We ran r2SCAN with HSE06 band edges on the V₂C/Ga₂AsP(001) metal-semiconductor junction (remark: this method failed its lab check) and found that its Ec − EF at the interface is 1.10 eV and its EF − Ev at the interface is 0.71 eV. When the P6₃/mmc Hf(0001)/P2₁/m ZrSe₃(001) interface is calculated with r2SCAN+rVV10 (remark: this method failed a lab check: work of separation), the work of separation W_sep is 3.00 J/m^2. We ran r2SCAN with HSE06 band edges on the Zr₂Si/Si(111) metal-semiconductor junction, with H segregation (remark: this method failed its lab check) and found that its Ec − EF at the interface is 0.42 eV and its EF − Ev at the interface is 0.70 eV. We ran r2SCAN+rVV10 on the 4H SiC(112̄0)/P2₁ HfZrO₄(001) [ferroelectric hafnia (100)] interface and found that its work of separation W_sep is 3.91 J/m^2, its shortest interatomic distance across the interface is 1.68 angstrom and its potential step due to the interface dipole is 0.59 eV. When the F4̄3m CdSe(100)/F4̄3m InAs(100) heterojunction, fit 3 is calculated with r2SCAN+rVV10, the valence band discontinuity ΔEv (positive if higher in the film) is -0.46 eV. When the Fm3̄m Au(100)/P1̄ In₄Sn₃O₁₂(001) interface is calculated with r2SCAN+rVV10, the shortest interatomic distance across the interface is 2.23 angstrom and the potential step due to the interface dipole is -0.51 eV. When P6₃/mmc Hf₂S(101̄2)/P2/c ScTaO₄(111̄) is calculated with r2SCAN+rVV10 with HSE06 band edges (remark: this method failed a lab check: a barrier's change between two metals on one substrate), the Ec − EF at the interface is 0.80 eV and the EF − Ev at the interface is 4.99 eV. When the P4̄m2 AlGaAs₂(001) [zincblende (100)]/Pnma GeSe(001) heterojunction is calculated with r2SCAN+rVV10 with HSE06 band edges, the valence band discontinuity ΔEv (positive if higher in the film) is 0.20 eV and the conduction band discontinuity ΔEc (positive if higher in the film) is 0.62 eV. We ran r2SCAN+rVV10 on Fm-3m GdSb(100) on P63/mmc C(0001) and found that its work of separation W_sep is 0.33 J/m^2, its shortest interatomic distance across the interface is 3.69 angstrom and its ΔΦ (film relative to the substrate) is -0.23 eV. We ran r2SCAN+rVV10 on the P6₃22 Ni₃N(0001)/R3̄m Bi₂Se₃(0001) interface and found that its shortest interatomic distance across the interface is 2.26 angstrom and its potential step due to the interface dipole is 0.08 eV. When the Ta₂C/CdSe(0001̄) metal-semiconductor junction is calculated with DFT-r2SCAN, the interface energy per unit area is 0.50 J/m^2. We ran DFT-r2SCAN on amorphous Al2Be2O5 on monolayer MoS2 (remark: a learned potential made the glass; this method failed its lab check) and found that its gate insulator density ρ_ins is 2.587 g/cm³ and its optical dielectric constant of the insulator is 2.564. We ran HSE06 with spin–orbit coupling on GaAsSb (Sb content 50%)/In₀.₂₅Al₀.₇₅As₀.₈₁₂₅Sb₀.₁₈₇₅ (substrate: InP(001)) and found that its conduction band discontinuity ΔEc (positive if higher in the second layer) is 0.349 eV, its valence band discontinuity ΔEv (positive if higher in the first layer) is 0.562 eV, its theoretical bandgap of the first layer is 0.741 eV and its theoretical bandgap of the second layer is 1.652 eV. We ran r2SCAN+rVV10 on the Fm3̄m Rh(100)/Fm3̄m Cu(100) interface and found that its work of separation W_sep is 3.95 J/m^2, its shortest interatomic distance across the interface is 2.38 angstrom and its ΔΦ (film relative to the substrate) is 0.62 eV. We ran DFT-r2SCAN on crystalline Hf3Ti on amorphous HfSiO4 with 7 O/nm² between them (remark: a learned potential made the glass) and found that its electrode work function (WF) after interface cleavage is 3.970 eV and its unrelaxed W_sep is 1.536 J/m^2. We ran r2SCAN+rVV10 with HSE06 band edges on I4/mmm TiAl₃(112)/F4̄3m AlP(110) (remark: this method failed a lab check: a barrier's change between two metals on one substrate) and found that its Ec − EF at the interface is 0.60 eV and its EF − Ev at the interface is 1.67 eV. When Cmcm KCuO2(010) on I-42d CuInSe2(110) is calculated with r2SCAN+rVV10, the work of separation W_sep is 0.16 J/m^2, the shortest interatomic distance across the interface is 3.31 angstrom and the potential step due to the interface dipole is -1.07 eV. When the P6₃/mmc Nb₂AlC(0001)/Fm3̄m MgO(100) interface is calculated with r2SCAN+rVV10 (remark: this method failed a lab check: work of separation), the work of separation W_sep is 0.93 J/m^2. We ran r2SCAN+rVV10 with HSE06 band edges on the 2D heterostructure MoSSe/MoS₂ and found that its conduction band discontinuity ΔEc (positive if higher in the top layer) is 0.481 eV. We ran DFT-r2SCAN on crystalline MoZrN₂ in contact with a-Al₂O₃ (remark: a learned potential made the glass) and found that its electrode work function (WF) after interface cleavage is 2.899 eV and its unrelaxed W_sep is 2.028 J/m^2. When the amorphous-SiO₂/mostly crystalline HfO₂ interface with an oxide layer of In and Ti in a 75:25 ratio is calculated with r2SCAN with HSE06's opening (remark: a learned potential made the glass), the theoretical slab band-gap energy is 4.127 eV. We ran r2SCAN+rVV10 on RuAl(110) on top of Sc₂O₃(110) and found that its interfacial distance is 2.16 angstrom. When amorphous La0.6Y0.4O1.5 on 4H-SiC is calculated with DFT-r2SCAN (remark: a learned potential made the glass), the gate insulator density ρ_ins is 5.684 g/cm³ and the optical dielectric constant of the insulator is 4.064. We ran r2SCAN+rVV10 on the Pm3̄m ScAl₃(100)/P4₂/mnm FeGa₃(001) interface (remark: this method failed a lab check: work of separation) and found that its work of separation W_sep is 2.13 J/m^2. When Au₃Ba in contact with a-Al₂O₃ is calculated with r2SCAN with HSE06 band edges (remark: a learned potential made the glass; doubtful), the EF − Ev at the interface is 4.913 eV. When crystalline V₃ZrN₄ in contact with a-Al₂O₃, with 2 O/nm² at the interface is calculated with r2SCAN with HSE06 band edges (remark: a learned potential made the glass; doubtful), the EF − Ev at the interface is 4.102 eV. When P41212 SiO2(101) on monolayer MoS2 is calculated with r2SCAN+rVV10 (remark: an idealized interface; this method failed its lab check), the static (relaxed-ion) inverse interfacial capacitance is -3.0 m²/F and the ΔEOT (relaxed ions) is -1.0 angstrom. When HfS2 on Cu2WS4 is calculated with r2SCAN+rVV10 with HSE06 band edges (remark: this method failed a lab check: barrier for holes), the valence band discontinuity ΔEv (positive if higher in the bottom layer) is 0.503 eV. When the 2D heterostructure GaS/BiI₃ is calculated with r2SCAN+rVV10, the binding energy between the layers is 10.30 meV/Å², the interlayer distance is 3.62 angstrom and the interface dipole barrier is 0.006 eV. We ran DFT-HSE06 on the I4̄2d ZnSiAs₂(110)/P4̄m2 Si₃Ge(112) [diamond structure (110)] heterojunction (remark: not checked against measurements) and found that its valence band discontinuity ΔEv (positive if higher in the film) is -0.34 eV and its conduction band discontinuity ΔEc (positive if higher in the film) is 0.51 eV. We ran r2SCAN+rVV10 on the Fm3̄m ScSb(100)/I4/mmm Ba₂ZrO₄(001) interface and found that its shortest interatomic distance across the interface is 2.17 angstrom and its potential step due to the interface dipole is 3.87 eV. When crystalline Pt₃Tc in contact with a-Al₂O₃, with 2 O/nm² at the interface is calculated with r2SCAN with HSE06 band edges (remark: a learned potential made the glass; doubtful), the EF − Ev at the interface is 2.918 eV.